compound  symmetry  system  functional  remark  result
(Zn, Hf)-codoped w-Al0.75Sc0.25N with Zn on 8.33% and Hf on 8.33% of cation sites  -  zero stress, one Al28Sc12Hf4Zn4N48 special quasirandom structure (SQS), single-domain  r²SCAN  not checked against measurements  stiffness coefficient C11 298 GPa; stiffness coefficient C12 143 GPa; stiffness coefficient C13 130 GPa; stiffness coefficient C33 210 GPa; stiffness coefficient C44 94 GPa
the sublimation 1/2 Zn2(C10H14NO)2(Et)2(s) → ZnC12H19NO(g) (C10H14NO has SMILES Cc1cccc(CC(C)(C)[O-])n1)  -  molecular crystal, space group P1, 1 formula unit per primitive cell  r²SCAN-D4//rev-vdW-DF2  the same calculation in rev-vdW-DF2 missed its lab check on differences between like compounds  sublimation energy excluding zero-point and thermal contributions 161.1 kJ/mol; heat of sublimation at 298 K (approximated as static energy − 2RT) 156.1 kJ/mol
the gas-phase dissociative ionization e⁻ + AlMe2(OSiH3) → AlMe(OSiH3)⁺ + CH3 + 2 e⁻  -  -  r²SCAN-D4//ωB97X-D3(BJ)  not checked against measurements  thermodynamic threshold energy at 0 K 9.95 eV
reaction MoO2Br2* + SiCl3* → MoO2Br* + SiBrCl3* on Si-terminated hexagonal MoSi2(10-11)  -  -  RPBE//rev-vdW-DF2  the surface itself rearranges; a lower path, on which other bonds change too, may exist; further bonds break past the saddle  reaction barrier referenced to the separately adsorbed reactants 1.29 eV
HfO2 in the monoclinic P21/c phase, Ta substituting on 3.12% of cation sites and N on 1.56% of anion sites  -  no applied stress, one SQS realization with cell contents Hf31TaO63N  r²SCAN  -  direction-averaged clamped-strain static permittivity 18.0; lowest eigenvalue of the clamped static dielectric tensor 14.7; intermediate principal component of the static permittivity tensor (clamped) 18.9; largest principal static dielectric constant at fixed strain 20.4
w-AlN with 6.25% Hf and 2.08% compensating vacancies on the cation sublattice  -  (0001) thin film under +1% biaxial strain, one quasirandom Al44Hf3N48 supercell, monodomain state  r²SCAN  not checked against measurements  piezoelectric coefficient e33 1.88 C/m2; piezoelectric coefficient e31 -0.50 C/m2; piezoelectric coefficient e15 -0.24 C/m2; effective piezoelectric stress coefficient e31,f of a clamped film -1.17 C/m2
carbon-depositing step CHC* → CH* + C* on mixed hafnium/nitrogen-terminated HfN(100)  -  -  optB88-vdW//rev-vdW-DF2  the same calculation in rev-vdW-DF2 missed its lab check; the program warned about an electronic state  Ea from the adsorbed reactant 2.76 eV
amorphous In-Ga-Zn oxide (In:Ga:Zn = 4:1:1)  -  Ga atom (bonded to 4 O at 1.83 to 1.88 Å), defect-free, quenched sample 2  HSE06 on r²SCAN geometries  such values missed their lab check; a learned potential made the glass  quadrupole interaction constant C_Q of the ⁷¹Ga nucleus 11.8 MHz
gas-phase protolysis Ru(EtCp)(dmpd) + CH3OH → Ru(CH3O)(dmpd) + EtCpH  -  EtCpH: 1-ethylcyclopentadiene, dmpd: 2,4-dimethylpentadienyl  r²SCAN-D4//ωB97X-D3(BJ)  the same calculation in ωB97M-V missed its lab check on transition metals' reaction enthalpies  H(products) − H(reactants) at 298 K 186.4 kJ/mol
Co(tmeda)Cl adsorbed on Co/Si-terminated CoSi(100) precovered with 15.4 Si per nm²  -  1.56 nm² cell, tmeda: tetramethylethylenediamine  rev-vdW-DF2  this method missed its lab check on clean surfaces; the surface itself rearranges; an adsorbed state may be short-lived; the layer is metastable; it binds differently on the clean surface  adsorption energy difference from the bare surface (positive if weaker) 0.33 eV
amorphous SiO2 with 4.1 OH/nm²  -  band of the rock of CH3 bonded to Si (mixed with the antisymmetric Si-C stretch of CH3 bonded to Si; motion of the slab's own bonds; the 3rd highest in wavenumber of 3 such; 3 modes per cell) at the reacting site after the step O-H* + SiMe3Cl → O-SiMe3* + HCl, simulation cell of 1.5 nm²  r²SCAN+rVV10  such values missed their lab check in r2SCAN+rVV10; one small patch, and a learned potential made the glass; the product may have lower forms; less sure, as it couples to atoms that were held  ν̃_harm of the band's lowest-wavenumber component 658 1/cm; ν̃_harm of the band's highest-wavenumber component 692 1/cm; harmonic wavenumber ν̃ probed by a surface-normal electric field 687 1/cm; ν̃_harm for in-plane polarised light 668 1/cm
Zr4Al3  #191  vacancy on the zirconium sublattice (VZr), Zr(2d) site  PBEsol + defect scattering theory  not checked against measurements  Tr(Δρ0)/(3c) (c → 0) 40.4 μΩ cm per at.%
polar orthorhombic (Pca21) ZrO2 with Sc on 6.25% of the cation sites and Ta on 6.25% of the cation sites  -  stress-free, one quasi-random Zr28Sc2Ta2O64 cell, single domain, axis 1 the long one and 3 along the polarization as counted from fluorite  HSE06  not checked against measurements  stiffness coefficient C44 89 GPa; stiffness coefficient C55 81 GPa; stiffness coefficient C66 120 GPa
ZnCl2 (bulk)  Pna21  etch reaction ZnCl2(s) + 2 HNMe2(g) → Zn(NMe2)2(g) + 2 HCl(g)  ωB97M-V//r²SCAN+rVV10  only r2SCAN+rVV10 has a lab check's verdict  overall reaction energy per removed atom 4.18 eV
Y in place of Zr paired with a vacancy of O at the 180° domain wall on (100) in polar orthorhombic (Pca21) ZrO2  -  with the tetragonal pattern reversed and the polar layers in register, charge +1, defect at (0, 0, 0) and (0.25, -0.25, 0.25) of the non-polar parent's cell, 3-fold O site, one defect per 51 Å² of wall, wall moving with oxygen crossing the cation plane  LDA on r²SCAN+rVV10 geometries  not checked against measurements  domain-wall propagation barrier in the absence of the defect, at equal wall area 0.103 eV
CCHC(O)CHC* dissociation into CCHCO* and CHC* on Ru(0001)  -  -  harmonic transition-state theory on rev-vdW-DF2  this method missed its lab check on barriers  log10 of the rate constant of the forward reaction in s⁻¹ at 200 °C 2.1; log10 of the rate constant of the forward reaction in s⁻¹ at 300 °C 4.1; log10 of the rate constant of the forward reaction in s⁻¹ at 400 °C 5.5; log10 of the reverse rate coefficient in s⁻¹ per surface site at 300 °C, for unit coverages of the reacting species 4.0
Ga2O3 with an amorphous structure  -  O atom (of a hydroxyl; neighbours Ga at 1.95 Å (which has 5 O), Ga at 1.96 Å (5 O); H at 0.975 Å; 0.98 Å from the defect) at interstitial H (charge +1; as a hydroxyl; nearest metals Ga at 2.3 Å, Ga at 2.4 Å, Ga at 2.5 Å, Ga at 2.7 Å and Ga at 3.1 Å), broadening = 1 eV, energy calibrated to expt. ZnO peak  r²SCAN with a full core hole  such values missed their lab check; a learned potential made the glass  O K-edge absorption threshold (taken at a cross-section of 0.25 Mb) 534.20 eV; O K-edge XAS intensity-weighted average energy (IWAE, 528–548 eV) 539.72 eV; E_peak (O K-edge XAS, peak 1 of 2) 536.0 eV; O K-edge photoabsorption peak location (no. 2 of 2) 539.1 eV
low-density a-InGaZnO4 (ρ = 4.75 g/cm³)  -  O atom (bonded to 2 In and 1 Ga; to 2 In, 1 Ga and 1 Zn without the defect; 3.16 Å from the defect) at an O vacancy holding two H (charge +2; as one H on metal and a hydroxyl; the missing O was bonded to 1 In and 3 Zn; nearest metals Zn at 1.9 Å, In at 1.9 Å, Zn at 2.0 Å, Zn at 3.1 Å and Zn at 3.2 Å)  LAK on r²SCAN geometries  such values missed their lab check; a learned potential made the glass  ¹⁷O quadrupole coupling constant (C_Q) 4.52 MHz
Mg-doped InGaZnO4 (R3m, 11.1% of Zn sites substituted, 1.4×10²¹ cm⁻³)  -  Ga and Zn on separate crystal planes, periodically arranged neutral dopants, cell fixed to the undoped r2SCAN one, spin-orbit interaction omitted  HSE06 on r²SCAN geometries  not checked against measurements  folding-corrected conduction band slope dE/dk relative to the undoped band's, at the energy one electron per dopant would fill up to 0.99; fraction of spectral weight remaining in the unfolded conduction band at the one-electron-per-dopant filling level 100 %; relative Mg weight in conduction-band states at the one-electron-per-dopant filling level 0.2 %; fraction of the conduction band on the replaced host atom prior to doping, at the filling level for one electron per dopant 0.9 %
bare W(110) slab  -  surface W atom (bonded to 10 W, and to O and C of the adsorbate; level with the adsorbate-free surface's top heavy atom; one of 2 alike) beside reacted tricarbonyl(2,3-dimethylbutadiene)ruthenium (split into C8H10O2Ru (on W) and CO (on W)), adsorbed at a surface density of 0.88 × 10¹⁴ per cm²  PBEsol ΔSCF on r²SCAN+rVV10 geometries  its lab check passed, but had no case like this; other products may be lower  W 4f7/2 core-level binding energy (CLBE, Fermi-level reference, aligned to one measured peak) 31.52 eV; XPS chemical shift of W 4f7/2 from the substrate component 0.13 eV
non-crystalline In–Ga–Zn oxide with [In]:[Ga]:[Zn] = 2:1:1  -  O atom (of a hydroxyl; neighbours Zn at 2.02 Å (which has 4 O), Zn at 2.09 Å (5 O), In at 2.17 Å (6 O); H at 0.996 Å; 1.0 Å from the defect) at interstitial H (charge +1; as a hydroxyl; nearest metals Zn at 2.4 Å, In at 2.6 Å, Zn at 2.6 Å, Ga at 2.7 Å and In at 2.8 Å), broadening = 1 eV, energy calibrated to expt. ZnO peak  LAK with a full core hole on r²SCAN geometries  such values missed their lab check; a learned potential made the glass; includes a lasting rearrangement of the glass  O K-edge absorption threshold (taken at a cross-section of 0.25 Mb) 533.52 eV; O K-edge XAS intensity-weighted average energy (IWAE, 528–548 eV) 539.68 eV; E_peak (O K-edge XAS, peak 1 of 2) 535.5 eV; O K-edge photoabsorption peak location (no. 2 of 2) 539.0 eV
solid In2(C7H13N2)2(Me)4 (C7H13N2 has SMILES CC(C)[N-]C1=NCCC1)  -  molecular crystal, sp. gr. P21/c, Z(primitive) = 2, assumed isotypic with the Al analogue  rev-vdW-DF2  the real compound may be bridged, and far less volatile  density 1.599 g cm⁻³; unique-axis cell parameter 8.583 Å
(101)-oriented anatase-phase TiO2 with HF adsorbed on its previously bare surface at an areal density of 5.2 nm⁻²  -  cell area 1.16 nm²  r²SCAN+rVV10  -  ΔE_vac vs. the unmodified surface (referenced to the potential deep in the slab) 0.20 eV
Cu2O(100) with 5.6 bridging OH/nm² (model of native copper oxide)  -  (benzene)(1,3-cyclohexadiene)ruthenium adsorbed, supercell area of 1.43 nm²  r²SCAN+rVV10  -  d_min(H_molecule–Cu_surface) 2.43 Å; maximum Ru-C bond elongation upon adsorption 4 %; net Bader charge of the adsorbed molecule 0.01 e